First-principles data

Formula; Space group; System; Method; Remark; Se 3d XPS chemical shift vs. Se on the S site (q = 0) [eV]
molybdenite (MoS2); P63/mmc, No. 194; oxygen-selenium pair (O_S–Se_S), 2H polytype, at the measured lattice, charge 0, atom: Se with 3 Mo at 2.51 to 2.54 Å, 5 S at 3.12 to 3.23 Å and 1 O at 3.19 Å, part of the defect; PBEsol ΔSCF on r²SCAN geometries; such values missed their lab check, which had only other elements; -0.04